DFT results

second transition state in the aqueous cleavage of the Si-O bond of SiF3-OAl(OH)2(H2O) (a cluster model of a silicate of Al) by acid hydrolysis with H3O⁺, 3 further explicit waters, etchant at 1 mol/L, associative path; at this point: 2 H transfers by ωB97M-V/SMD//B3LYP-D4 => Si-O WBO (bond to leaving group) 0.69, intrinsic atomic orbital partial charge on the central silicon atom 2.00 e, leaving O atom charge (IAO) -0.98 e
Re_2 cluster on α-cristobalite SiO$_{2}$(101) with 4.9 single silanols per nm² by r²SCAN+rVV10 (remark: this method missed its lab check; reactions weren't searched for, so a lower one may exist) => energy difference E(surface bonds broken) − E(lowest intact form) -1.05 eV
Sb_2 on clean Ge(100)-p(2×2) with buckled dimers, lowest total energy among the structures sampled, no cluster-surface reaction by r²SCAN+rVV10 (remark: this method missed its lab check) => average energy per atom needed to remove all atoms of the cluster from the surface to vacuum as free atoms 3.27 eV
tungsten mononitride (No. 221), Bi$_\text{N}$ center, chemical-potential range limited by precipitation of the pure elements or by vacancies forming spontaneously, without other compounds as competing phases by RPBE on r²SCAN geometries (remark: not checked against measurements) => solution energy of Bi under W-rich conditions, relative to bulk Bi 8.44 eV, solution energy of Bi under N-rich conditions, relative to bulk Bi 8.91 eV
gas-phase reaction ZrCpCl3 → ZrCpCl2 + Cl by a collision-limit estimate on ωB97M-V//PBE0-D3(BJ) (remark: not checked against measurements) => log10 of an upper bound on the high-pressure rate constant in s⁻¹ at 200 °C -33.6, log10 of an upper bound on the high-pressure rate constant in s⁻¹ at 300 °C -24.8, log10 of an upper bound on the high-pressure rate constant in s⁻¹ at 400 °C -18.7
hydroxylated monoclinic ZrO2(001), with 7.5 bridging OH per nm², Hf atom (in C6H18HfN3; bonded to 3 N, and to 3 O of the surface) of the adsorbed product of the step O-H* + Hf(NMe2)4 → O-Hf(NMe2)3* + HNMe2, coverage 0.93 per nm² by r²SCAN on r²SCAN+rVV10 geometries (remark: the product may have lower forms) => ground-state QTAIM charge of Hf 2.50 e, Q$_{Bader}$ of Hf (final state, incl. core-hole charge) 2.56 e, number of electrons gained by the adsorbate on core-hole formation from Bader analysis, which overestimates the charge transfer 0.31
a shorted capacitor of wurtzite Al0.86B0.14N (0001) between N-ended TiN(111) electrodes, 8 cation planes thick, ordered alloy with zigzag chains of the rarer cation, rock-salt TiN strained to fit the film, single domain, planes counted from the interface that the polarization points away from by r²SCAN+rVV10 (remark: not checked against measurements; an electrode reconstructed; an interface reacted) => mean QTAIM charge of the cations in cation plane 7 2.36 e, mean QTAIM charge of the cations in cation plane 8 2.37 e
Al$_{3}$As$_{4}$In (No. 215), Ni$_\text{Al}$ center, alloy with an ordered atomic arrangement by HSE06 (remark: this method missed its lab check) => highest stable defect charge state 0.00 e, lowest stable charge state -2 e
clean monoclinic HfO$_{2}$(001) surface, C atom (in C3H9Si; bonded to 3 H and Si; one of 3 alike) of reacted SiMe3(NHSiMe3) (split into C3H10NSi (on Hf) and C3H9Si (on O)), adsorption density 0.95 nm⁻² by r²SCAN ΔSCF on r²SCAN+rVV10 geometries (remark: its lab check passed, but had no case like this; the surface is metastable, as it has a lower form; other products may be lower) => binding energy E$_{b}$ of the carbon 1s level with respect to the vacuum level of the surface without adsorbates (calibrated to one measured line) 289.53 eV
clean Ru(0001), band of the antisymmetric C-H stretch of CH3 bonded to N (the 2nd highest in wavenumber of 3 such; 7 modes per cell) at the reacting site after the step Ta(NMe2)5 → Ta(NMe2)4* + NMe2*, 1.0 nm² supercell by PBEsol (remark: such values missed their lab check in r2SCAN+rVV10; another conformer than in r2SCAN+rVV10; the product may have lower forms) => intensity-weighted ⟨ν̃_harm⟩ 2921 cm-1
amorphous Y2Si2O7, one Kr atom, at one cell's lowest site, centred 2.44 Å from the nearest atom of the undisturbed glass, closest contact Kr to O 2.82 Å by rev-vdW-DF2 on r²SCAN+rVV10 geometries (remark: not checked against measurements; a learned potential made the glass; bonds of the glass change) => solution energy E$_{sol}$ (gas-phase reference, negative = bound) 0.91 eV
bismuth-doped P6₃mc ZnO with 1.39% substitution on the zinc sublattice (5.9×10²⁰ dopant atoms/cm³), neutral dopants in a periodic supercell, undoped r2SCAN lattice parameters, without SOC by r²SCAN (remark: not checked against measurements) => Fermi level position with respect to the conduction band edge (E$_{F}$ − E$_{c}$) 0.738 eV